Computed values

CsNaOsO₄ (I4̄), uniaxially strained by -1% along [001]; r²SCAN; energy relative to the unstrained cell 0.164 meV/atom; uniaxial stress, positive in tension -0.163 GPa
Sr₃Tl (P4/mmm), constrained to the Sr₃Al lattice; HSE12s (remark: doubtful); density of states within about 0.2 eV of the Fermi level 0.646 states/eV per atom; mean Fermi velocity 4.151 10⁵ m/s
SbNSe (P2₁/c), (001)-plane biaxial strain: +1%; optB88-vdW (remark: doubtful); hole mass (harmonic mean over directions) 0.303 m_e
Ge₄Sn₂S₃Te₃ (P3m1); HSE06; computed band gap 0.2 eV
CaMg₃La₂Ni₄ (C222); MACE-MPA-0 (machine-learned potential); bulk modulus 57 GPa
BaBi₂O₄ (R3̄m); TASK; hole mass (harmonic mean over directions) 1.218 m_e
Cs₂MgSnTe₄ (I4̄2m); PET-MAD-S 1.6 (machine-learned potential); shear modulus (Hill average) 9.81 GPa; Young's modulus (Hill average) 24.72 GPa; elastic constant C11 28.88 GPa; elastic constant C12 10.45 GPa; elastic constant C13 7.66 GPa; elastic constant C33 47.69 GPa
RhCoPtAl (Pmmm), magnetic configuration: parallel; PBEsol (remark: doubtful); largest spin moment on one atom 0.848 μB
Al2Te3 (R-3c); HSE06; computed band gap 0.6 eV; vs experiment: Al2Te3 (phase not stated): band gap 2.4 eV
Ba₄Ge₃O₁₀ (I4/mmm); SOGGA11; computed band gap 0.9 eV
Ga₂TeSe₄ (I4/m), uniaxially strained by -1% along [001]; HSE06; volume 27 Å³/atom
Ni2In-type MnFeGe (P6₃/mmc); r²SCAN; volume 13 Å³/atom
Ni₂Al (I4/mmm); SevenNet-l3i5 (machine-learned potential); elastic constant C44 106.8 GPa; Poisson's ratio (Hill average) 0.368
PbSnTe2 (P4/mmm), -2.25% biaxial strain in the (001) plane; MS-PBEl; energy relative to the unstrained cell 13.77 meV/atom; mean in-plane stress, positive in tension -3.170 GPa
NbW₂Mo₈ (C2/m), (010)-plane biaxial strain: -2.4%; HSE03; computed band gap 0.0 eV
NaLi₂WF₆ (R3̄); WC (remark: doubtful: the average over energy may be far from the value at the Fermi level itself, and can even change the other way); density of states within about 0.2 eV of the Fermi level 1.613 states/eV per atom